Calculated properties

crystal, case, theory, remark, formation energy from the H-passivated site (charge +1) [eV], formation energy from the H-passivated site (charge 0) [eV], formation energy from the H-passivated site (charge -1) [eV]
"threefold-coordinated Si atom with one dangling bond and three N neighbours, near the interface between Si3N4 and GaN(1-100)", "4.5 Å into the amorphous Si3N4 from interface 1, Fermi level at the VBM of GaN, against H2 molecules", HISS, one site in one model; not checked against measurements, -1.93, 1.67, 5.44